Computed values

[GGA-PBE] trigonal C1 Ge3 (space group P3m1), under biaxial strain of +0.8% in the (0001) plane: density of states within about 0.2 eV of the Fermi level = 0.180 states/eV per atom, energy relative to the unstrained cell = 1.130 meV/atom, mean in-plane stress, positive in tension = 1.415 GPa
[GGA-PBE] orthorhombic NiSi (space group Pnma), under biaxial strain of +1.6% in the (001) plane: density of states within about 0.2 eV of the Fermi level = 0.253 states/eV per atom
[GGA-PBEsol] Ag3Mg5 (space group Amm2) (remark: doubtful): density of states within about 0.2 eV of the Fermi level = 0.278 states/eV per atom
[DFT-LDA] tetragonal barium bismuth antimonide Ba4BiSb (space group I4mm), under biaxial strain of -0.8% in the (001) plane: density of states within about 0.2 eV of the Fermi level = 0.621 states/eV per atom, energy relative to the unstrained cell = 0.755 meV/atom, mean in-plane stress, positive in tension = -0.443 GPa
[GGA-PBEsol] tetragonal yttrium tantalum copper silicide YTaCu2Si4 (space group P4mm), under biaxial strain of +0.8% in the (110) plane: density of states within about 0.2 eV of the Fermi level = 0.276 states/eV per atom, energy relative to the unstrained cell = 1.607 meV/atom, mean in-plane stress, positive in tension = 2.139 GPa
[r²SCAN] monoclinic Ge2 Nb1 Si2 Ti1 (space group C2): density of states within about 0.2 eV of the Fermi level = 0.275 states/eV per atom
[GGA-PBEsol] orthorhombic Ta-W-Mo compound TaW4Mo3 (space group Cmmm), +2% strain applied along the [010] axis: density of states within about 0.2 eV of the Fermi level = 0.466 states/eV per atom, energy relative to the unstrained cell = 6.656 meV/atom, uniaxial stress, positive in tension = 6.867 GPa
[rev-vdW-DF2] monoclinic Cd2 S1 Se3 Sn2 (space group Pm), under 2 GPa: density of states within about 0.2 eV of the Fermi level = 0.115 states/eV per atom
[GGA-PBEsol] orthorhombic titanium nickel silicide TiNiSi4 (space group F222), under 20 GPa: density of states within about 0.2 eV of the Fermi level = 0.537 states/eV per atom
[GGA-PBEsol] tetragonal copper telluride Cu3Te2 (space group P4mm), under biaxial strain of +4.5% in the (001) plane: density of states within about 0.2 eV of the Fermi level = 0.464 states/eV per atom, energy relative to the unstrained cell = 20.96 meV/atom, mean in-plane stress, positive in tension = 3.698 GPa
[GGA-PBEsol] hexagonal barium molybdenum sulfide BaMoS3 (space group P6_3/mmc), (11-20) in-plane biaxial strain of +1.6%, no out-of-plane cell relaxation: density of states within about 0.2 eV of the Fermi level = 0.405 states/eV per atom, spin polarisation near the Fermi level = 64.41 %, largest spin moment on one atom = 1.041 μB, energy relative to the unstrained cell = 4.462 meV/atom, mean in-plane stress, positive in tension = 2.140 GPa
[GGA-PBEsol] rhombohedral As1 P3 Zn6 (space group R-3m): density of states within about 0.2 eV of the Fermi level = 0.164 states/eV per atom
[optB86b-vdW] hexagonal Li-In compound LiIn3 (space group P6_3/mmc) (remark: doubtful): density of states within about 0.2 eV of the Fermi level = 0.360 states/eV per atom
[GGA-PBEsol] hexagonal cadmium telluride CdTe (space group P6_3/mmc) (remark: doubtful): density of states within about 0.2 eV of the Fermi level = 0.220 states/eV per atom
[GGA-PBEsol] monoclinic gallium indium arsenide GaInAs2 (space group C2/m): density of states within about 0.2 eV of the Fermi level = 0.606 states/eV per atom, mean Fermi velocity = 7.080 10⁵ m/s
[TPSS] monoclinic Nb-W-Mo compound NbW2Mo (space group P2/m), (001) in-plane biaxial strain of +2%, no out-of-plane cell relaxation: density of states within about 0.2 eV of the Fermi level = 0.428 states/eV per atom, mean Fermi velocity = 7.313 10⁵ m/s